Simulation summary

Crystal & Case & Theory & Remark & Result \\
\hline
gas-phase reaction MnCp(CO)2(CNMe) → MnCp(CO)2 + CNMe & CNMe: methyl isocyanide & ωB97M-V//PBE0-D3(BJ) & this method missed its lab check; unsure, as CCSD(T) disagrees; a ground state's spin is unsure & bond dissociation enthalpy, ΔH_298 175.3 kJ/mol; Gibbs free energy change of the reaction at 298 K and 1 bar 124 kJ/mol; Gibbs free energy change of the reaction at 500 K and 1 bar 86 kJ/mol; Gibbs free energy change of the reaction at 700 K and 1 bar 49 kJ/mol \\
gas-phase reaction SnCl(OH)3 → Sn(OH)3 + Cl & - & PBE0-D3(BJ) & - & bond dissociation enthalpy, ΔH_298 360.0 kJ/mol; reaction entropy ΔS$_r$ (298 K, 1 bar) 130 J/(mol K) \\
the gas-phase reaction BCl3(PH3) → BCl3 + PH3 & - & CCSD(T)//PBE0-D3(BJ) & - & bond dissociation enthalpy, ΔH_298 21.6 kJ/mol \\
gas-phase reaction BH2(SMe) → BH2 + SMe & - & r2SCAN-D4//PBE0-D3(BJ) & not checked against measurements & bond dissociation enthalpy, ΔH_298 453.1 kJ/mol \\
gas-phase reaction MgCl(NCO) → MgCl + NCO & - & ωB97M-V//PBE0-D3(BJ) & not checked against measurements & bond dissociation enthalpy, ΔH_298 460.4 kJ/mol; Gibbs free energy change of the reaction at 298 K and 1 bar 415 kJ/mol; Gibbs free energy change of the reaction at 500 K and 1 bar 382 kJ/mol; Gibbs free energy change of the reaction at 700 K and 1 bar 349 kJ/mol \\
gas-phase reaction BMe2(OEt) → BMe2 + OEt & - & PBE0-D3(BJ) & not checked against measurements & bond dissociation enthalpy, ΔH_298 543.4 kJ/mol; reaction entropy ΔS$_r$ (298 K, 1 bar) 196 J/(mol K) \\
gas-phase reaction VOI3 → VOI2 + I & - & CCSD(T)//PBE0-D3(BJ) & - & bond dissociation enthalpy, ΔH_298 198.8 kJ/mol \\
gas-phase reaction GaH2(OH) → GaH2 + OH & - & ωB97M(2)//PBE0-D3(BJ) & not checked against measurements & bond dissociation enthalpy, ΔH_298 457.4 kJ/mol \\
the gas-phase reaction ZnMe(StBu) → ZnMe + StBu & - & PBE0-D3(BJ) & not checked against measurements & bond dissociation enthalpy, ΔH_298 328.9 kJ/mol; reaction entropy ΔS$_r$ (298 K, 1 bar) 149 J/(mol K) \\
gas-phase reaction MoO2Cl2(NH3) → MoO2Cl2 + NH3 & - & CCSD(T)//PBE0-D3(BJ) & - & bond dissociation enthalpy, ΔH_298 68.0 kJ/mol \\
gas-phase reaction SnCl3(NEtMe) → SnCl3 + NEtMe & - & CCSD(T)//PBE0-D3(BJ) & not checked against measurements & bond dissociation enthalpy, ΔH_298 257.7 kJ/mol \\
the gas-phase reaction Mn(C5Me5)2 → Mn(C5Me5) + C5Me5 & - & PBE0-D3(BJ) & not checked against measurements; the functionals disagree widely & bond dissociation enthalpy, ΔH_298 267.3 kJ/mol; reaction entropy ΔS$_r$ (298 K, 1 bar) 253 J/(mol K) \\
the gas-phase reaction VCl3(OEt) → VCl3 + OEt & - & r2SCAN-D4//PBE0-D3(BJ) & not checked against measurements & bond dissociation enthalpy, ΔH_298 338.6 kJ/mol \\
the gas-phase reaction SnMe(NMe2)3 → SnMe(NMe2)2 + NMe2 & - & r2SCAN-D4//PBE0-D3(BJ) & not checked against measurements & bond dissociation enthalpy, ΔH_298 202.7 kJ/mol \\
the gas-phase reaction InH3(py) → InH3 + pyridine & py: pyridine & ωB97M(2)//PBE0-D3(BJ) & this method missed its lab check & bond dissociation enthalpy, ΔH_298 84.3 kJ/mol \\
gas-phase reaction TiF → Ti + F & - & CCSD(T)//PBE0-D3(BJ) & a ground state's spin is unsure & bond dissociation enthalpy, ΔH_298 548.5 kJ/mol \\
gas-phase reaction Zn(acac)2(thf) → Zn(acac)2 + THF & acac: acetylacetonato, thf: tetrahydrofuran & ωB97M-V//PBE0-D3(BJ) & not checked against measurements & bond dissociation enthalpy, ΔH_298 28.9 kJ/mol; Gibbs free energy change of the reaction at 298 K and 1 bar -18 kJ/mol; Gibbs free energy change of the reaction at 500 K and 1 bar -53 kJ/mol; Gibbs free energy change of the reaction at 700 K and 1 bar -87 kJ/mol \\
the gas-phase reaction SiF3(OH) → SiF3 + OH & - & ωB97M(2)//PBE0-D3(BJ) & not checked against measurements & bond dissociation enthalpy, ΔH_298 578.3 kJ/mol \\
gas-phase reaction IrCp(CO)(py) → IrCp(CO) + pyridine & py: pyridine & ωB97M-V//PBE0-D3(BJ) & not checked against measurements; a ground state's spin is unsure & bond dissociation enthalpy, ΔH_298 167.3 kJ/mol; Gibbs free energy change of the reaction at 298 K and 1 bar 112 kJ/mol; Gibbs free energy change of the reaction at 500 K and 1 bar 73 kJ/mol; Gibbs free energy change of the reaction at 700 K and 1 bar 34 kJ/mol \\
gas-phase reaction AlBr3(SMe2) → AlBr3 + Me2S & - & ωB97M-V//PBE0-D3(BJ) & this method missed its lab check & bond dissociation enthalpy, ΔH_298 120.3 kJ/mol; Gibbs free energy change of the reaction at 298 K and 1 bar 73 kJ/mol; Gibbs free energy change of the reaction at 500 K and 1 bar 38 kJ/mol; Gibbs free energy change of the reaction at 700 K and 1 bar 5 kJ/mol \\
the gas-phase reaction AlCl2(NHiPr) → AlCl2 + NHiPr & - & ωB97M(2)//PBE0-D3(BJ) & not checked against measurements & bond dissociation enthalpy, ΔH_298 425.5 kJ/mol \\
the gas-phase reaction TaCl5(NCMe) → TaCl5 + MeCN & NCMe: acetonitrile & ωB97M-V//PBE0-D3(BJ) & not checked against measurements & bond dissociation enthalpy, ΔH_298 78.1 kJ/mol; Gibbs free energy change of the reaction at 298 K and 1 bar 33 kJ/mol; Gibbs free energy change of the reaction at 500 K and 1 bar 0.0 kJ/mol; Gibbs free energy change of the reaction at 700 K and 1 bar -31 kJ/mol \\
gas-phase reaction BMe3 → BMe2 + Me & - & CCSD(T)//PBE0-D3(BJ) & not checked against measurements & bond dissociation enthalpy, ΔH_298 428.7 kJ/mol \\
the gas-phase reaction InBr2 → InBr + Br & - & ωB97M(2)//PBE0-D3(BJ) & not checked against measurements & bond dissociation enthalpy, ΔH_298 138.8 kJ/mol \\